Q: What does r²SCAN+rVV10 give for Gd-doped orthorhombic Pbcn HfO₂ with 6.25% of cation sites doped and charge-compensating O vacancies on 1.56% of O sites (on a (111) polar-phase template at +3% epitaxial strain, in its own energetically favored orientation, one Hf₃₀Gd₂O₆₃ quasirandom configuration) (remark: not checked against measurements)?
A: The shortest edge of the pseudocubic cell is 5.054 Å, the middle edge of the pseudocubic cell is 5.214 Å and the longest edge of the pseudocubic cell is 5.530 Å.

Q: What does PBEsol on HSE06 geometries give for a pair made of a Ga self-interstitial and O-site N in β-Ga₂O₃ (charge +1, spin 1/2, on the O site with 3 Ga at a mean 1.87 Å, about Cs symmetry, nucleus: Ga with 4 O at 1.85 to 2.14 Å and 1 Ga at 2.52 Å, part of the defect, 2.52 Å from the atom with the most spin) (remark: this charge is never the stable one; the isotropic part lacks core polarization)?
A: The isotropic ⁶⁹Ga hyperfine coupling a is 1036 MHz and the axial ⁶⁹Ga hyperfine coupling b (A∥ = a + 2b) is 36.3 MHz.

Task: estimate the DD-r²SCAN result for a pair made of a H interstitial defect and Be-site Li in wurtzite BeO (energetically preferred configuration in each charge state) (remark: the pair may not be bound; not checked against measurements).
Answer: relaxation volume (charge -2, Fermi level at the valence band top) 12.4 Å³, relaxation volume (charge -2, Fermi level at the conduction band bottom) -3.9 Å³, slope of the formation energy with tensile biaxial strain in the (001) plane (charge -2, Fermi level at the valence band top) -416 meV/%, slope of the formation energy with tensile strain under uniaxial stress along [100] (charge -2, Fermi level at the valence band top, minimum over orientations) -164 meV/% and slope of the formation energy with tensile strain under uniaxial stress along [100] (charge -2, Fermi level at the valence band top, maximum over orientations) -153 meV/%

Q: What does HSE06 give for a pair made of Hf-site Ti and Hf-site Ba in monoclinic HfO₂ (space group P2₁/c, No. 14) (charge -1, spin 1/2, about C1 symmetry, nucleus: Hf with 7 O at 2.04 to 2.20 Å, 2.15 Å from the atom with the most spin) (remark: this charge is never the stable one; the isotropic part lacks core polarization)?
A: The isotropic ¹⁷⁷Hf hyperfine coupling a is -11.2 MHz and the axial ¹⁷⁷Hf hyperfine coupling b (A∥ = a + 2b) is -0.59 MHz.

Task: estimate the RPBE-D3(0) on r²SCAN+rVV10 geometries result for one N2 molecule on free-standing graphene with a six-atom hole (one ring) (chemisorbed) (remark: one such state, which may not be the lowest).
Answer: size of the largest atomic moment that opposes the main one (in its PAW sphere) 0.53 μB and size of the largest atomic moment (in its PAW sphere) 0.53 μB

Task: estimate the HSE06 result for a-In-Ga-Sn-O (In:Ga:Sn = 1:1:1) containing an H_i defect (site average) (remark: a learned potential made the glass; not checked against measurements; the RPA puts such levels lower in energy).
Answer: transition level below conduction band (+1/-1, counting only the hydride at -1) -1.22 eV

Task: estimate the HSE06 on r²SCAN geometries result for a Ga atom (bonded to 4 O; 3.92 Å from the defect) at an O vacancy (charge 0; the missing O was bonded to 2 In and 2 Ga; nearest metals In at 1.8 Å, Ga at 2.1 Å, Ga at 2.1 Å, In at 2.6 Å and Ga at 3.3 Å) in amorphous oxide of In and Ga in the atomic ratio 1:2 (remark: such values missed their lab check; a learned potential made the glass; the sign means little, as η is near 1).
Answer: quadrupole coupling C_Q of ⁷¹Ga 14.9 MHz

Task: estimate the r2SCAN result for cubic Mo₃Si (space group Pm3̄n, No. 223) (structure type Cr₃Si, tensile axis ∥ [100], other σij = 0) (remark: past the first instability in r2SCAN).
Answer: stiffness of the softest long-wavelength acoustic wave (at 20% tensile strain) 15.3 GPa and stiffness of the softest long-wavelength acoustic wave (at 22.5% tensile strain) 8.4 GPa

Q: What does RPBE give for hexagonal ZnO (space group P6₃mc, No. 186) (wurtzite phase, sheared on the (0001) plane in the [11̄00] direction under 8 GPa constant confining pressure, remaining stresses relaxed, stress and strain measured from the hydrostatically compressed state)?
A: The true shear stress (at 21% shear strain) is 5.54 GPa, the true shear stress (at 24.5% shear strain) is 6.04 GPa, the true shear stress (at 28% shear strain) is 6.41 GPa, the true shear stress (at 31.5% shear strain) is 6.60 GPa, the true shear stress (at 35% shear strain) is 6.51 GPa and the true shear stress (at 38.5% shear strain) is 5.90 GPa.

Task: estimate the ωB97M-V/C-PCM//B3LYP-D4 result for Si–Ge oxidation by H₂O₂(aq) in SiGe modeled as the Si(GeH₃)(OH)F-GeH₃ cluster (multistep oxidation in 1 M etchant with 3 extra explicit solvent waters) (remark: this method missed its lab check; ωB97M-V's barriers for Ge and SiGe are far above those from measured etch rates).
Answer: Gibbs energy barrier at 25 °C (largest rise from the reactants or any minimum reached first) 84.0 kJ/mol and log10 of the Eyring rate per bond in s⁻¹ (25 °C, 1 mol/L of etchant) -1.9

Task: estimate the RPBE result for P diffusion along the Σ3 (111)[1-10] symmetric tilt grain boundary in fcc Rh (remark: the same calculation in r2SCAN missed its lab check).
Answer: segregation energy from its most stable site in bulk Rh (negative if bound) -0.08 eV

Task: estimate the rev-vdW-DF2 result for the band of the W-F stretch of F bonded to Ru and W (the higher in wavenumber of 2 such; one mode per cell) at the reacting site before the step WF5* → WF4* + F* (earlier: WF6 dissociates at its bond to F) on clean Ru(0001) surface (1.0 nm² per periodic cell) (remark: not checked against measurements).
Answer: infrared intensity (per cell, field normal to the surface) 0.0 km/mol

Task: estimate the r2SCAN result for (Mg, Ge)-codoped w-AlN with Mg on 12.5% and Ge on 12.5% of cation sites (σ = 0, Al₃₆Mg₆Ge₆N₄₈ SQS (one configuration), homogeneous P reversal, wurtzite → h-BN-like → inverted wurtzite) (remark: the same calculation in r2SCAN+rVV10 missed its lab check; real films switch at far lower fields).
Answer: intrinsic coercive field from the path's steepest slope (forward) 32.8 MV/cm and intrinsic coercive field from the path's steepest slope (backward) 32.2 MV/cm

Q: What does G0W0@ωB97X-D3(BJ)//ωB97X-D3(BJ) give for gaseous PbOF2 (name: difluorooxolead) (remark: not checked against measurements)?
A: The binding energy of occupied level 2 (counted from the highest, with levels of like energy grouped) is 13.7 eV, the binding energy of occupied level 3 (counted from the highest, with levels of like energy grouped) is 14.5 eV, the binding energy of occupied level 4 (counted from the highest, with levels of like energy grouped) is 14.8 eV, the binding energy of occupied level 5 (counted from the highest, with levels of like energy grouped) is 15.3 eV, the binding energy of occupied level 6 (counted from the highest, with levels of like energy grouped) is 18.6 eV and the binding energy of occupied level 7 (counted from the highest, with levels of like energy grouped) is 28.4 eV.

Task: estimate the r²SCAN ΔSCF on r²SCAN+rVV10 geometries result for a C atom (bonded to H and 2 C, and to Cu of the surface; one of 4 alike) of intact adsorbed CpH on clean Cu(111) surface (adsorbate coverage of 1.14 per nm²) (remark: not checked against measurements).
Answer: core-level C 1s binding-energy shift (relative to C bonded to H and 2 C in gaseous CpH, a mean over 4 such atoms, after adding the adsorbate-free surface's work function) -1.28 eV, initial-state part of the C 1s shift (relative to C bonded to H and 2 C in gaseous CpH, a mean over 4 such atoms, after adding the adsorbate-free surface's work function) 2.04 eV and final-state (screening) part of the C 1s shift (relative to C bonded to H and 2 C in gaseous CpH, a mean over 4 such atoms, after adding the adsorbate-free surface's work function) -3.32 eV

Q: What does PBEsol on HSE06 geometries give for a pair made of a H interstitial defect and Si-site Al in tetragonal ZrSiO₄ (space group I4₁/amd, No. 141) (charge -1, spin 1/2, about C1 symmetry, nucleus: Si with 4 O at 1.62 to 1.63 Å, 2.98 Å from the atom with the most spin) (remark: this charge is never the stable one)?
A: The net spin on the atom (in its Voronoi cell) is 0.001 electrons.

Q: What does transition-state theory on rev-vdW-DF2//r²SCAN+rVV10 give for the etch step (*O)3Si(NH2) + HF(g) + H2O(g) → (*O)3SiF + H2O(g) + NH3(g) (HF replacing NH2, with H2O as the proton's relay) on α-cristobalite SiO2(101) with 4.9 single silanols per nm² (1.63 nm² cell) (remark: r2SCAN+rVV10 missed its lab check on barriers; a higher saddle may lie on the way; a proton is already shared or passed in the adsorbed state; other bonds change too; the products lie above the transition state)?
A: The log10 of the rate constant of crossing the barrier in s⁻¹ (from the adsorbed state, 25 °C) is -0.3, the log10 of the rate constant of crossing the barrier in s⁻¹ (from the adsorbed state, 250 °C) is 5.1 and the log10 of the rate constant of crossing the barrier in s⁻¹ (from the adsorbed state, 600 °C) is 7.9.

Q: What does harmonic transition-state theory on RPBE//rev-vdW-DF2 give for the loss of adsorbed cyclo[CH₂CHCHCHCHCH] from adsorbed Ir(cyclo[CH₂CHCHCHCHCH])(EtCp), leaving adsorbed Ir(EtCp), on Ir(100) (remark: an adsorbate's ring lies on the surface, and has nearly left its metal)?
A: The log10 of the forward rate constant in s⁻¹ (200 °C) is 3.2, the log10 of the forward rate constant in s⁻¹ (300 °C) is 4.9 and the log10 of the forward rate constant in s⁻¹ (400 °C) is 6.1.

Task: estimate the HSE06 result for Ti on Zn's site in MgZnSe2 (space group P-4m2) (an ordered alloy) (remark: this method missed its lab check on levels).
Answer: emission width at 300 K (hole capture at charge 0) 0.35 eV

Task: estimate the HSE06 result for Ag hopping between interstitial positions in anatase TiO₂ (path: the lowest for long-range travel, charge +2) (remark: the supercell may bias an open shell's anisotropy; not checked against measurements).
Answer: slope of the migration barrier with tensile biaxial strain in the (001) plane 38 meV/%, slope of the migration barrier with tensile strain under uniaxial stress along [100] (minimum over orientations) -102 meV/% and slope of the migration barrier with tensile strain under uniaxial stress along [100] (maximum over orientations) 132 meV/%

Q: What does PBEsol on HSE06 geometries give for S on N's site next to Sc on Al's site in wurtzite AlN (space group P63mc) (charge 0, spin 1/2, about Cs symmetry, nucleus: Sc with 4 N at 2.05 to 2.46 Å and 1 S at 2.39 Å, part of the defect and with the most spin) (remark: not checked against measurements)?
A: The quadrupole coupling eQVzz/h of ⁴⁵Sc is -21.5 MHz.

Q: What does LAK give for an O vacancy in a Ti₃AlC(001)/monoclinic HfO₂(001)/Ti₃AlC(001) stack (in m-HfO₂, 4.1 Å from the outermost atomic plane of the electrode at interface 1, coordinated by 4 Hf, 7.5×10¹³ cm⁻²) (remark: one site in one model; not checked against measurements)?
A: The formation energy at the electrode's Fermi level (against O2 molecules) is 6.21 eV, the scavenging energy to move this site's O into the electrode (negative if favourable) (between the electrode's inner atoms) is 2.36 eV, the scavenging energy to move this site's O into the electrode (negative if favourable) (in a vacancy of C that the electrode already has) is 1.05 eV and the energy to move this site's O to the nearer interface (negative if favourable) is 0.66 eV.

Task: estimate the rev-vdW-DF2 on r²SCAN+rVV10 geometries result for the reaction Si-C + HCl → Si-Cl + H-C of one molecule with one Si-C bond in a-SiOCN containing 11 at.% H (Si₄₀O₄₀N₁₈C₁₀H₁₄ cell) (typical Si–C bond (1.88 Å), Si coordinated by 2 O + 1 N + 1 C, leaving C coordinated by 4 Si, angles to the bond 105°, 111° and 122°) (remark: the same calculation in r2SCAN+rVV10 missed its lab check on reaction energies; the glass is a bond-switching model).
Answer: reaction energy (from the free gas and the empty glass, negative if favourable) 0.68 eV

Task: estimate the optB86b-vdW result for a bilayer of MoSiGeN4 (N-Si-N-Mo-N-Ge-N from the bottom) in AbBcBbA BcCaCcB stacking (stacking notation starts at the bottom, capitals mark anions) (remark: not checked against measurements).
Answer: interlayer spacing between the facing atomic planes 2.946 Å, electrostatic potential step (vacuum above minus below) -950.8 mV, interlayer shear mode of rigid layers 15.9 cm-1 and interlayer breathing mode of rigid layers 29.8 cm-1

Task: estimate the HISS result for an O vacancy in amorphous In-Ga-Sn-Zn oxide (In:Ga:Sn:Zn = 2:1:1:2) (remark: a learned potential made the glass; not checked against measurements).
Answer: standard deviation over sites of the lowest single-hop barrier (charge +2, the vacancy moves) 0.33 eV

Task: estimate the r²SCAN+rVV10 result for an O atom (bonded to C and Si) of intact adsorbed Si(OEt)4 on clean m-ZrO₂(1̄11) (adsorbate coverage of 0.75 per nm²).
Answer: bond length O-C 1.42 Å, bond length O-Si 1.68 Å and height above the adsorbate-free surface's top heavy atom 2.9 Å

Task: estimate the HSE06 on r²SCAN geometries result for an O atom (bonded to 2 In and 2 Ga at 1.88 to 2.38 Å) in amorphous In-Ga oxide (In:Ga = 3:1) (defect-free, quenched sample 5) (remark: such values missed their lab check; a learned potential made the glass).
Answer: quadrupole coupling C_Q of ¹⁷O 2.96 MHz

Task: estimate the optB86b-vdW on r²SCAN geometries result for vacancy-mediated Ru diffusion in cubic IrAl (space group Pm3̄m, No. 221) (Ir-site substitutional–vacancy pair, vacancy also on the Ir site) (remark: the same calculation in r2SCAN missed its lab check; an upper bound).
Answer: activation energy of diffusion at a fixed vacancy concentration 4.98 eV

Q: What does DD-r²SCAN give for a pair made of an In vacancy defect and In-site Sn in CuAu-type InGaAs₂ (ordered alloy, lowest-energy configuration for each charge state) (remark: not checked against measurements)?
A: The relaxation volume (charge -2, Fermi level at the valence band top) is -25.2 Å³, the relaxation volume (charge -2, Fermi level at the conduction band bottom) is -57.1 Å³, the slope of the formation energy with tensile biaxial strain in the (001) plane (charge -2, Fermi level at the valence band top) is 193 meV/%, the slope of the formation energy with tensile strain under uniaxial stress along [100] of the tetragonal cell (charge -2, Fermi level at the valence band top, minimum over orientations) is 94 meV/% and the slope of the formation energy with tensile strain under uniaxial stress along [100] of the tetragonal cell (charge -2, Fermi level at the valence band top, maximum over orientations) is 96 meV/%.

Q: What does LC-ωPBE-D3(BJ)/SMD//B3LYP-D4 give for the aqueous reaction H3PO4 + In(OH)2(NHInF2(H2O))(H2O) → P(O)(OH)2(OInF2(H2O)) + In(OH)2(NH2)(H2O) (pure water as a continuum only, non-dissociated solutes at 1 mol/L) (remark: checked against only a few measurements)?
A: The Gibbs energy of reaction at 25 °C is -24.8 kJ/mol.

Q: What does CCSD(T)//ωB97X-D3(BJ) give for the gas-phase dissociative electron attachment e⁻ + VEtCl3 → VCl3 + C2H5⁻ (remark: not checked against measurements; some of this molecule's thresholds have a large triples correction)?
A: The thermochemical threshold energy at 0 K is 2.13 eV.

Q: What does HSE06 ΔSCF on r²SCAN geometries give for an In atom (with a share of the trapped electrons; neighbours O at 2.20, 2.22, 2.23 and 2.48 Å; nearest metal Ga at 2.67 Å; 2.86 Å from the defect) at interstitial H (charge -1; as a hydroxyl; nearest metals In at 2.5 Å, In at 2.5 Å, Zn at 2.9 Å, In at 2.9 Å and Zn at 3.0 Å) in non-crystalline In–Ga–Zn oxide with [In]:[Ga]:[Zn] = 2:1:3 (remark: not checked against measurements; a learned potential made the glass; metals trap two of the electrons, and in HSE06 such forms are almost never as stable as charge +1; includes a lasting rearrangement of the glass; without the cell's charged background, about 0.2 eV higher per unit of positive charge)?
A: The core-level In 3d binding-energy shift (relative to its element's mean in the defect-free film) is -0.06 eV.